Simulation summary

## In₂O₃ in non-crystalline form, reaction In-O + H2 → In-H + H-O of one molecule with one In-O bond, representative In–O bond of 2.11 Å, attacked In 5-coordinated by O, leaving O bonded to 4 In at 99°, 117° and 126° to the bond, pristine glass before the molecule arrives
r²SCAN+rVV10 results
remark: a learned potential made the glass
net Bader charge of the indium atom under attack: 1.89 e
Bader charge on the leaving O atom: -1.28 e